## GeSi2N4 [P21/m, no. 11]
DFT (PBEsol) results
atomic volume: 11.1 A^3/atom